Calculated properties

- Al3Ti (I4/mmm), Cl on Al's site near Al on Ti's site, D022 structure: r2SCAN meta-GGA (remark: not checked against measurements) formation energy relative to that of off-center Cl on Ti's site -0.16 eV